Simulation summary

We ran r2SCAN on Heusler DyPd2In and found that its colour CIELAB (L*) is 75, its colour CIELAB (a*) is 8, its colour CIELAB (b*) is 35 and its colour CIELAB (C*) is 36.